First-principles data

crystal; symmetry; case; theory; remark; ΔEB(Zr 3d) relative to the perfect crystal [eV]; initial-state component of the zirconium 3d XPS chemical shift, referenced to the defect-free host [eV]; final-state term of the Zr 3d CLS (referenced to the defect-free bulk) [eV]
monoclinic ZrO2; P21/c; Te on O's site, charge 0, on the O site with 3 Zr at 2.05 to 2.16 Å, atom: Zr with 7 O at 2.04 to 2.37 Å and 1 Te at 3.37 Å, 3.4 Å from the defect; r2SCAN ΔSCF; such values missed their lab check, which had only other elements; 0.14; 0.26; -0.12